First-principles data

ScGe2 (Cmcm), compare: mixture by RPBE against the same mixture relaxed again => energy above the competing-phase mixture (RPBE) -2 meV atom⁻¹